Calculated properties

## amorphous SiO2 with a surface OH density of 4.1 nm⁻², band of the scissor of CH2 bonded to C and N (mixed with the antisymmetric deformation of CH3 bonded to C; antisymmetric deformation of CH3 bonded to N; one mode per cell) at the reacting site before the step (O)2Hf(NEtMe)2* + H2O → (O)2Hf(NEtMe)(OH)* + HNEtMe (earlier: Hf(NEtMe)4 binds at O-H and loses NEtMe as HNEtMe, then the grafted group loses NEtMe as HNEtMe to another O-H), supercell cross-section 1.5 nm²
r2SCAN+rVV10 results
remark: not checked against measurements; one small patch, and a learned potential made the glass
IR band intensity per simulation cell (electric field along the surface normal): 0.2 km/mol